Crystal & Space group & Case & Theory & Net spin on the atom (in its Voronoi cell) [electrons] \\
\hline
4H-SiC & - & magnesium substituting for silicon neighboring a silicon-on-carbon antisite, 4H polytype, charge +3, spin 1/2, on the quasi-cubic site of C and the quasi-cubic site of Si, about Cs symmetry, nucleus: Mg with 3 C at 2.15 to 2.52 Å and 3 Si at 2.37 to 2.39 Å, part of the defect, 2.37 Å from the atom with the most spin & PBEsol on HSE06 geometries & 0.121 \\
monoclinic HfO2 & P21/c & fluorine substituting for oxygen neighboring niobium substituting for hafnium, charge +1, spin 1/2, on the O site with 3 Hf at a mean 2.08 Å, about C1 symmetry, nucleus: Nb with 6 O at 1.99 to 2.21 Å and 1 F at 2.22 Å, part of the defect and with the most spin & r²SCAN on HSE06 geometries & 0.771 \\
diamond cubic Si & Fd-3m & interstitial Rh, charge +1, spin 1, about Td symmetry, nucleus: Si with 4 Si at 2.35 to 2.36 Å, 4.54 Å from the atom with the most spin, mean of 12 alike & DD-PBE0 on HSE06 geometries & 0.021 \\